Computed values

MACE-MPA-0 (machine-learned potential) run on Sn5Ge10Si [P3m1] finished: bulk elastic modulus = 59 GPa
BEEF-vdW run on CdSc2CSn [P4/mmm] finished: bulk elastic modulus = 87 GPa
PBEsol run on Rb2K2MgP2 [R-3m], on the lattice of Rb2K2CdP2 finished: bulk elastic modulus = 16 GPa
SevenNet-0 (machine-learned potential) run on MnFe3Ni3 [R3m] finished: bulk elastic modulus = 263 GPa
GFN1-xTB (tight binding) run on Pd7Cd [Fm-3m] finished: bulk elastic modulus = 124 GPa
PET-OMat-S (machine-learned potential) run on BaNiPb3 [I4mm], on the lattice of BaPdPb3 finished: bulk elastic modulus = 34 GPa
PET-MAD-S 1.6+D3(BJ) (machine-learned potential) run on Mo3S4Se2 [Cm] finished: bulk elastic modulus = 46 GPa
PET-MAD-S 1.6+D3(BJ) (machine-learned potential) run on Hf3S5Te [P31m] finished: bulk elastic modulus = 32 GPa
PET-OMat-S (machine-learned potential) run on Rh2CoAgAl4 [R-3m] finished: bulk elastic modulus = 154 GPa
MACE-MPA-0 (machine-learned potential) run on DyHgPb [F-43m] finished: bulk elastic modulus = 43 GPa
r2SCAN run on Ca2MgSbBi [Cmc2_1] finished: bulk elastic modulus = 34 GPa
LDA run on Cs2KIrO6 [Fm-3m] finished: bulk elastic modulus = 57 GPa
PBEsol run on Nb3Fe2Au [P4/mmm] finished: bulk elastic modulus = 214 GPa
PBEsol run on MoFeGa [I4mm] (remark: doubtful) finished: bulk elastic modulus = 226 GPa
PBEsol run on CaMnCl6 [R-3] finished: bulk elastic modulus = 25 GPa
PET-OMat-S (machine-learned potential) run on Ti6W5Ru [Immm] finished: bulk elastic modulus = 183 GPa